First-principles data

Ga2GeSb [I-42d, #122]; DFT-r2SCAN; heat of formation: 0.0 eV/atom
KOsBeH7 [C2221]; DFT-r2SCAN; heat of formation: -0.2 eV/atom
RuO3 (ruthenium(VI) oxide) [Pm-3m, #221]; r2SCAN+rVV10; heat of formation: -0.7 eV/atom
CoNiPd4Si3 (cobalt nickel palladium silicide) [Amm2, #38]; DFT-r2SCAN; heat of formation: -0.5 eV/atom
PbBiFeMoO6F [Cc, #9]; r2SCAN+rVV10; heat of formation: -1.7 eV/atom
NbRuIn2Sn3 [Fmmm]; DFT-r2SCAN; heat of formation: -0.1 eV/atom
HfTa2O7 (hafnium tantalum oxide) [P6_3/m, #176]; r2SCAN+rVV10; heat of formation: -3.2 eV/atom
MgTa2Mn intermetallic [P4/nmm, #129]; DFT-r2SCAN; heat of formation: 0.0 eV/atom
NiSbO(PO4) [P-1, #2]; r2SCAN+U+rVV10; heat of formation: -1.9 eV/atom
Cu2As [Fm-3m], no spin; r2SCAN+rVV10; heat of formation: 0.0 eV/atom
Ag4HfTiO6 (silver hafnium titanium oxide) [P1, #1], no spin; DFT-r2SCAN; heat of formation: -1.8 eV/atom
HgB3H2 [Fmmm, #69]; r2SCAN+rVV10; heat of formation: 0.0 eV/atom
ScSb3Te6 [P-1, #2]; r2SCAN+rVV10; heat of formation: -0.5 eV/atom
CuMgGeVO6 [P-1, #2]; r2SCAN+U; heat of formation: -2.0 eV/atom
Y2MgSnO6 (yttrium magnesium tin oxide) [P2_1/c, #14], no spin; r2SCAN+U+rVV10; heat of formation: -3.2 eV/atom
Mn12As3PTe6 [Cm, #8]; r2SCAN+rVV10; heat of formation: -0.5 eV/atom
In2WO5 (indium tungsten oxide) [P2_1/c, #14]; DFT-r2SCAN; heat of formation: -1.9 eV/atom
Cu3WO5 (copper tungsten oxide) [Pm, #6]; r2SCAN+U; heat of formation: -1.3 eV/atom
K2Na2CdSbAs [R3m]; DFT-r2SCAN; heat of formation: -0.5 eV/atom
Nd2CuTiO6 (neodymium copper titanium oxide) [P-1, #2]; DFT-r2SCAN; heat of formation: -3.0 eV/atom
MnFe3C (manganese iron carbide) [Pm-3m, #221]; OFR2; heat of formation: 0.1 eV/atom
Er2LuC2 (erbium lutetium carbide) [P3m1, #156]; DFT-r2SCAN; heat of formation: -0.5 eV/atom
GeNbO [Amm2, #38]; DFT-r2SCAN; heat of formation: -1.4 eV/atom
Cu2SnPS4F [P4/nmm, #129]; r2SCAN+rVV10; heat of formation: -0.5 eV/atom